Calculated properties

monoclinic Ta₂Au in C2/m, constrained to the V₂Au lattice by hybrid DFT (HSE06) => calculated band gap 0.0 eV
C16H10O4S10 in P-1, at 1 GPa by TPSSh => calculated band gap 1.2 eV
trigonal Hf₂SnS₄Se₂ in P3m1, (0001) plane strained biaxially by +1.5%, remaining dimensions unchanged by r2SCANh => calculated band gap 1.5 eV
monoclinic SnMoS₄ in P2/m by optB88-vdW => calculated band gap 0.0 eV
Pt10InPb in Pmmm by DFT (r2SCAN) => calculated band gap 0.0 eV
monoclinic C₄H₆N₂Se₃ in P2₁/c by r2SCAN+D3(BJ) => calculated band gap 2.5 eV
RuCoAg2Al6 in P3m1, on the lattice of RuCoCu2Al6 by DFT (r2SCAN) => calculated band gap 0.0 eV
monoclinic Cu₂Pb₂PBi₃ in C2 by hybrid DFT (HSE06) => calculated band gap 0.0 eV
tetragonal Ti₂TaIr in P4/mmm by vdW-DF-C09 => calculated band gap 0.0 eV
rhombohedral CeOI₂ in R3m by revM11 => calculated band gap 5.6 eV
monoclinic Ga₃Al₃Sb₂PAs₃ in Cm, +3% uniaxial deformation along [100] by GW (G0W0 from r2SCAN) => calculated band gap 1.5 eV
tetragonal Pb₂Sn₂SeS₃ in I4/mmm, constrained to the Ca₂Sn₂SeS₃ lattice by hybrid DFT (HSE06) => calculated band gap 0.0 eV
C10H16N2O2 in P-1, at 1.5 GPa by HISS => calculated band gap 4.4 eV
monoclinic BaTaO₂ in C2/m by OFR2 => calculated band gap 0.0 eV
monoclinic ZnNbVO₆ in Cm, +1% uniaxial deformation along [100] by DFT (r2SCAN) => calculated band gap 2.5 eV
monoclinic RhMn₃Ag₂ in Pm by HISS => calculated band gap 0.0 eV